formula; system; method; remark; energy change on moving Ga from the film's middle to the site, negative if favorable [eV per Ga]
free-standing (001) slab of polar orthorhombic (Pca21) ZrO2 with 6 cation layers; polar axis c, 1×2 cell, with 2 × (OH⁻ added on the positive face and H⁺ added on the negative face), doped with 2 Ga for Zr and 1 O vacancy per 53 Å² cell, dopants in the outermost cation layer at the polarization's negative face; LDA on r2SCAN+rVV10 geometries; "the same calculation in r2SCAN+rVV10 missed its lab check; the doped film is only metastable with the dopants in the middle; includes a rearrangement of a face with the dopants in the middle"; -0.915